Calculated properties

Crystal & Case & Theory & Remark & Result \\
\hline
W(110) surface with a 1/2 ML (2×1) oxygen overlayer in threefold sites & Cl atom (in ClMoO2; bonded to Mo) of reacted MoO2Cl2 (split into ClMoO2 (on W) and Cl (on W)), adsorption density 0.88 nm⁻² & RPBE ΔSCF on r2SCAN+rVV10 geometries & its lab check passed, but had no case like this; other products may be lower & BE(Cl 2p3/2) relative to the Fermi edge with single-line experimental calibration 198.45 eV \\
Ge(100)-(2×1):H,OH with one of each on every dimer and all OH along the same edge of the row & Cl atom (in Cl3Si; bonded to Si; one of 3 alike) of reacted SiHCl3 (split into Cl3HOSi (with OH from the slab, with no bond to the surface) and H (on Ge)), adsorption density 0.78 nm⁻² & HSE06 ΔSCF on r2SCAN+rVV10 geometries & its lab check passed, but had no case like this; other products may be lower & Cl 2p3/2 core-level binding energy (CLBE, from the surface's pre-adsorption vacuum level, aligned to one measured peak) 205.08 eV \\
adsorbate-free Cu(100) & Cl atom (bonded to 4 Cu of the surface; one of 2 alike) of reacted Cl2 (split into 2 × Cl (on Cu)), adsorption density 0.99 nm⁻² & r2SCAN ΔSCF on r2SCAN+rVV10 geometries & other products may be lower & BE(Cl 2p3/2) relative to the Fermi edge with single-line experimental calibration 198.71 eV \\